Calculated properties

Task: estimate the r²SCAN result for Nb5Ir7 (space group No. 25).
Answer: mean imaginary part of the interband dielectric function from 800 to 2500 nm 58

Task: estimate the r²SCAN result for TiMnRh2 (space group P4/mmm).
Answer: mean imaginary part of the interband dielectric function from 800 to 2500 nm 40